| formula | symmetry | system | method | remark | result |
|---|---|---|---|---|---|
| triclinic InAlGaAs2Sb | P1 | - | DFT (r2SCAN) | - | bulk modulus B0 61 GPa |
| CsCl-type LuCd | Pm-3m | (110) surface, 15.3 Å film | r²SCAN+SOC | - | density of states N(E) averaged over approximately EF ± 0.2 eV 0.851 states/eV per atom |
| Nb3Mo3Al2C4 | P3m1 | neutral Mo vacancy (site 1 of 3), 48-atom cell | DFT (r2SCAN) | - | density of states N(E) averaged over approximately EF ± 0.4 eV 0.427 states/eV per atom |
| Hf2SSe3 | Pmn21 | sheet, 3 layers | HISS | - | effective mass of electrons 0.36 m_e |
| monoclinic SnGe4S4Se | Cm | neutral vacancy on the sulfur sublattice (site 4 of 4), 30-atom simulation cell | r²SCAN+rVV10 | - | calculated largest gap near EF 0.323 eV; calculated ε(lowest unoccupied) − ε(highest occupied) 0.323 eV |
| tetragonal Ba2AuSb | P4/mmm | - | DFT (PBEsol) | - | C33 58.95 GPa; C44 19.70 GPa; νH 0.278 |
| trigonal Ca2Cu4SiGe | P-3m1 | - | OFR2 | - | density of states N(E) averaged over approximately EF ± 0.4 eV 0.369 states/eV per atom |
| cubic Mn7Co | Fm-3m | substitutional copper impurity at the cobalt site, 1 of 4 replaced | DFT (r2SCAN) | doubtful: it includes the strain energy of another functional's geometry | ΔE_sub 0.60 eV |